Computed values

Within HSE, a (11-20)-oriented surface of Pb4CdS3Se2 (R3m) (thickness t = 6.2 Å) (remark: doubtful: the cell's symmetry or starting geometry may have kept it from a lower structure) is found to have a computed band gap of 1.20 eV.
Within WC, the (010) surface of Sc5SnTe5 (C2/m) (8.7 Å film) is found to have a computed band gap of 0.00 eV.
A (11-20)-oriented surface of PtCu6 (R-3) (thickness t = 10.2 Å) was studied in HSEsol, where its density of states within about 0.2 eV of the Fermi level equals 0.258 states/eV per atom.
B8 aluminum phosphide was studied in r²SCAN, where its lattice constant a equals 3.589 Å, its lattice constant c equals 5.711 Å, its density equals 3.021 g/cm³, its mean distance to the nearest neighbour equals 2.516 Å and its mean distance from Al to its 6 nearest neighbours equals 2.516 Å. As measured, AlP (zincblende, F-43m) has a density of 2.424 g/cm³ (calculated from crystal structure).
A (110)-oriented surface of Ta4Ir5Zn (P4/mmm) (thickness t = 8.1 Å) was studied in r²SCAN, where its work function equals 4.59 eV.
Within HSEsol, a (001)-oriented surface of Mg3PdZn (C2/m) (thickness t = 11.3 Å) is found to have a density of states within about 0.2 eV of the Fermi level of 0.381 states/eV per atom.
A sheet of ZrS2I2 (C2/m) (2 layers) was studied in r2SCAN+D3(BJ)-ATM, where its ionization potential equals 6.28 eV.
lithium orthoniobate (Li3NbO4) (Pmn2_1) was studied in SevenNet-l3i5 (machine-learned potential), where its shear modulus (Hill average) equals 27.62 GPa, its Young's modulus (Hill average) equals 71.48 GPa, its Poisson's ratio (Hill average) equals 0.294, its longitudinal speed of sound in a polycrystal equals 5.491 km/s, its transverse speed of sound in a polycrystal equals 2.967 km/s and its elastic Debye temperature equals 433.6 K.
A (110)-oriented surface of PdAuIn2 (Fm-3m) (thickness t = 11.7 Å) was studied in TM, where its work function equals 4.38 eV.
Within r2SCAN+rVV10, Nb5CrMn4 (P4/mmm) is found to have a density of states within about 0.2 eV of the Fermi level of 0.413 states/eV per atom, a spin polarisation near the Fermi level of -31.84 % and a largest spin moment on one atom of 1.086 μB.
Within rev-vdW-DF2, the (100) surface of Pd8SnAs2 (P-1) (8.9 Å film) is found to have a computed band gap of 0.00 eV.
Mo10B4AsP (I422) was studied in r²SCAN, where its bulk modulus equals 281 GPa.
Within r²SCAN, the point defect Ta_Sc in Sc4IrZn3 (P4/mmm) (1 in every 16 substituted) is found to have a density of states within about 0.4 eV of the Fermi level of 0.552 states/eV per atom.
Within AM05, Sc9ZrIn2 (P4/mmm) is found to have a density of states within about 0.4 eV of the Fermi level of 1.386 states/eV per atom.
Within HISS, the (100) surface of Nb4VGa3 (I4/mcm) (10.1 Å film) is found to have a work function of 4.25 eV.
The point defect Ta_Zr (site 1 of 2) in ZrCo3B2 (R-3m) (1 in every 6 substituted) was studied in r2SCAN+SOC, where its substitution energy equals 0.50 eV.
Within LAK, Ti5Si3 (P63/mcm) is found to have a density of states within about 0.4 eV of the Fermi level of 0.628 states/eV per atom.
Within PET-OMat-S (machine-learned potential), Nb7Ru (I4/mmm) is found to have a lowest optical phonon at the zone centre (negative if imaginary) of 120.5 cm⁻¹.
A neutral Fe vacancy in FePt6Cu (Fm-3m) (32-atom cell, from the pure elements) was studied in TM (remark: not the ground state; doubtful: it includes the strain energy of another functional's geometry), where its formation energy equals 1.96 eV.
Within PBEsol0, a neutral O interstitial in Rb2Mn3S4 (Ibam) (36-atom cell) (remark: not the ground state; doubtful) is found to have a computed widest gap near the Fermi level of 2.243 eV.
The point defect Ca_i[0] in Ca6Mg2N (Fm-3m) (36-site supercell, all Δμ = 0 relative to the elemental phases) was studied in LDA (remark: doubtful: it includes the strain energy of another functional's geometry), where its formation energy equals 2.07 eV.
A (010)-oriented surface of Ba4Bi2S (C2/m) (thickness t = 9.6 Å) was studied in HISS+SOC, where its computed smallest direct gap equals 0.316 eV.
Within r²SCAN, a (11-20)-oriented surface of Hg2ZnSe3 (P3m1) (thickness t = 4.2 Å) is found to have a surface energy of 0.18 J/m2.
Within HSE, Sc4O (Pm-3m) is found to have a density of states within about 0.4 eV of the Fermi level of 1.166 states/eV per atom.